Simulation summary

the bands' velocities (r²SCAN, with PBEsol's spin-orbit correction) run on Th5AsS4 [Immm, no. 71] finished: plasma frequency (r2SCAN, with any SOC correction) = 4.97 eV
Boltzmann equation in r²SCAN+U run on Sr4Cu2O7 [P21/c] finished: proportion of κ_lat due to intermode phonon tunnelling at 300 K (Boltzmann transport, r²SCAN+U) = 10.40 %, κL,max/κL,min (r2SCAN+U, 300 K) = 1.34, smallest eigenvalue of the κ_lat tensor (r2SCAN+U, T = 300 K) = 3.31 W m⁻¹ K⁻¹, average frequency-normalised phonon broadening at 300 K at the r2SCAN+U level = 2.9 %, κl,avg (300 K, phonon BTE, r2SCAN+U) = 3.77 W m⁻¹ K⁻¹
Boltzmann equation in the hybrid HSE06 run on melilite-type Ho2Be2SiO7, temperature: 300 finished: average κL at 300 K (HSE06, BTE) = 7.11 W m⁻¹ K⁻¹, lattice thermal conductivity along the least conductive direction at 300 K (BTE, HSE06) = 6.44 W m⁻¹ K⁻¹, lattice thermal conductivity anisotropy ratio κ_max/κ_min at 300 K (BTE, HSE06) = 1.31, average fractional linewidth Γ/ω at T = 300 K from the HSE06 phonon BTE = 1.78 %, wave-like tunneling fraction of κL at 300 K from the Boltzmann transport equation with HSE06 = 7.89 %
r2SCAN run on Ho2MgGe2 [P4/mbm, no. 127] finished: r2SCAN plasma frequency = 2.76 eV, τ_Drude(300 K) = 18.7 fs, temperature coefficient of resistivity (TCR) due to electron-phonon scattering at 300 K = 0.360 % per K, electrical resistivity anisotropy ratio (max/min) = 1.74, electrical resistivity due to phonon scattering at 300 K along the least resistive direction = 24.67 μΩ·cm